PBEsol predicts that trigonal TaPd₂P₂ [P-3m1] has a density of states within about 0.2 eV of the Fermi energy of 0.470 states/eV per atom, an isotropic shear modulus μ (Hill approximation) of 51.51 GPa, an isotropic Young's modulus in the Voigt–Reuss–Hill (VRH) scheme of 141.5 GPa, a stiffness matrix element C11 of 256.3 GPa, a stiffness matrix element C12 of 142.3 GPa and a stiffness matrix element C13 of 161.8 GPa. r2SCAN gives tetragonal Nb₂MoRu₄Ir [P4/mmm] a density of states within about 0.2 eV of the Fermi energy of 1.019 states/eV per atom. HSE06 gives trigonal Hf₂SnS₃Te₃ [P3m1] a density of states within about 0.2 eV of the Fermi energy of 0.144 states/eV per atom. r2SCAN+SOC gives tetragonal Sc₃Zn₂Ga [P4/mmm] a density of states within about 0.2 eV of the Fermi energy of 0.700 states/eV per atom. LDA gives TaS2 [R-3m] a density of states within about 0.2 eV of the Fermi energy of 0.476 states/eV per atom and a Fermi-surface average of v_F of 5.453 10⁵ m/s. HSEsol+SOC predicts that LiAgCu [P3m1] has a density of states within about 0.2 eV of the Fermi energy of 0.232 states/eV per atom and a Fermi-surface average of v_F of 12.37 10⁵ m/s. AM05 gives tetragonal CaCuSiGe₂ [I4mm] a density of states within about 0.2 eV of the Fermi energy of 0.225 states/eV per atom. LDA gives orthorhombic Pd₄Ge [Cmmm] a density of states within about 0.2 eV of the Fermi energy of 0.460 states/eV per atom. r2SCAN gives tetragonal Fe₅Ni [P4/mmm] (+3% axial strain along [001] at fixed cross-section) (remark: not the ground state) a density of states within about 0.2 eV of the Fermi energy of 0.662 states/eV per atom, a spin polarization near E_F of -59.61 %, a largest local spin magnetic moment μ_spin of 2.921 μB, an energy difference ΔE with respect to the unstrained lattice of 8.293 meV/atom and a uniaxial stress (tension positive) of 7.681 GPa. r2SCAN-L gives tetragonal TaRhCoZn [I-4m2] a density of states within about 0.2 eV of the Fermi energy of 0.373 states/eV per atom and a Fermi-surface average of v_F of 5.126 10⁵ m/s. PBEsol+SOC gives orthorhombic CaLaPdAg [Amm2] a density of states within about 0.2 eV of the Fermi energy of 0.711 states/eV per atom and a Fermi-surface average of v_F of 3.949 10⁵ m/s. HSE06 gives LaNi3Cu2 [P6/mmm] (+2.4% biaxial strain in the (0001) plane) a density of states within about 0.2 eV of the Fermi energy of 0.315 states/eV per atom, an energy difference ΔE with respect to the unstrained lattice of 11.82 meV/atom and a mean in-plane stress (negative in compression) of 5.048 GPa. HSE12s predicts that Ta2Nb7 [C2/m] (+2% biaxial strain in the (100) plane) has a density of states within about 0.2 eV of the Fermi energy of 1.147 states/eV per atom and a mean in-plane stress (negative in compression) of 0.487 GPa. r2SCAN-L gives tetragonal MoNb₃C₂N₂ [P4/mmm] a density of states within about 0.2 eV of the Fermi energy of 0.461 states/eV per atom. BEEF-vdW predicts that orthorhombic Hf₅Mo [Cmmm] (same cell size and shape as Ta₅Mo) has a density of states within about 0.2 eV of the Fermi energy of 1.173 states/eV per atom. HSE06 gives rhombohedral PdPtH₆ [R-3] (ε_biax = +1.6% in the (10-10) plane) a density of states within about 0.2 eV of the Fermi energy of 0.107 states/eV per atom, an energy difference ΔE with respect to the unstrained lattice of 0.921 meV/atom and a mean in-plane stress (negative in compression) of 1.056 GPa. PBEsol gives cubic TaRh₂In [Fm-3m] a density of states within about 0.2 eV of the Fermi energy of 1.065 states/eV per atom and a Fermi-surface average of v_F of 2.361 10⁵ m/s. r2SCAN predicts that tetragonal Sr₂Pt₂GaGe [P4mm] has a density of states within about 0.2 eV of the Fermi energy of 0.644 states/eV per atom. AM05 predicts that tetragonal Mg₅Y₃ [I4/mmm] has a density of states within about 0.2 eV of the Fermi energy of 0.804 states/eV per atom. vdW-DF-C09 gives Pt2Mo-type MoNi₂ [Immm] a density of states within about 0.2 eV of the Fermi energy of 0.720 states/eV per atom and a Fermi-surface average of v_F of 3.818 10⁵ m/s. PBEsol gives orthorhombic PbGe₃Si [Imm2] (same cell size and shape as SnGe₃Si) a density of states within about 0.2 eV of the Fermi energy of 0.094 states/eV per atom. PBEsol gives monoclinic W₂TaVC₂ [Cm] a density of states within about 0.2 eV of the Fermi energy of 0.592 states/eV per atom, an isotropic shear modulus μ (Hill approximation) of 92.67 GPa, an isotropic Young's modulus in the Voigt–Reuss–Hill (VRH) scheme of 250.6 GPa, a directionally averaged bare plasma frequency of 4.880 eV, a direction-averaged ρλ of 9.553 10⁻¹⁶ Ω m² and a Poisson's ratio (Voigt–Reuss–Hill average) of 0.352. vdW-DF2 predicts that MAX-phase V₂GeC has a density of states within about 0.2 eV of the Fermi energy of 0.720 states/eV per atom. AM05 gives tetragonal BaRuAs [P4/nmm] (remark: doubtful: it relaxed to a cell whose proportions differ from the given one's by over 8%) a density of states within about 0.2 eV of the Fermi energy of 0.743 states/eV per atom.